Simulation summary

formula; symmetry; functional; formation enthalpy [eV per atom]; expt.
GaS (gallium(II) sulfide); #216; vdW-DF-cx; -0.3; GaS (P63/mmc): formation enthalpy = -209.2 kJ/mol (298.15 K)
BaAl2PbO6; #155; MACE-MPA-0 (machine-learned potential); -2.3; -